{"formula": "LuGeTe₃", "sg": "P3̄1m", "xc": "r2SCAN+D3(BJ)", "volume [Å³/atom]": 33}
{"formula": "tantalum gallium boride (Ta₃Ga₂B₂)", "sg": "Immm", "xc": "DFT-PBEsol", "volume [Å³/atom]": 13}